| Formula | Symmetry | Functional | Bulk modulus B0 [GPa] |
|---|---|---|---|
| Hf2PdP2 | P63/mmc | r²SCAN | 168 |
| MoTeSe | R3m | r2SCAN+rVV10 | 45 |
| NbNiRuIr | Pmmm | r²SCAN | 284 |
| La3SnTe2 | Immm | r2SCAN+rVV10 | 56 |
| Mg4Pd3Zn | P4/mmm | r²SCAN | 88 |
| ordered MnHf0.5Ti0.5O3 | R3 | r2SCAN+U | 186 |
| LaAg6In6 | Immm | r²SCAN | 78 |
| Dy2SnS5 | Pbam | r²SCAN | 86 |
| CuV2Se4 | Pm | r²SCAN | 62 |
| UIrGe2 | Immm | r²SCAN | 134 |
| Ca2Nb2O7 | P-1 | r²SCAN | 85 |
| ZrNiSb | F-43m | r²SCAN | 133 |
| ScAl | Pbam | r²SCAN | 80 |
| MgIrAuIn | P4mm | r²SCAN | 124 |
| ordered AgInSe1.5S0.5 | C2 | r2SCAN+rVV10 | 37 |
| CaAg2TiF8 | P2/m | r²SCAN | 27 |